With HSE06 ΔSCF on r2SCAN geometries, we obtain for an O atom (neighbours Ga at 1.82 Å (which has 4 O), In at 2.14 Å (6 O), In at 2.22 Å (5 O), In at 2.62 Å (5 O); 2.41 Å from the defect) at an O vacancy holding one H (charge +1; as H on metal; the missing O was bonded to 2 In and 1 Ga; nearest metals Ga at 1.8 Å, In at 2.0 Å, In at 2.4 Å, Zn at 3.2 Å and Zn at 3.3 Å) in amorphous InGaZnO4 quenched at 3 K/ps (remark: not checked against measurements; a learned potential made the glass; without the cell's charged background, about 0.2 eV higher per unit of positive charge) a core-level O 1s binding-energy shift (relative to its element's mean in the defect-free film) of 0.40 eV.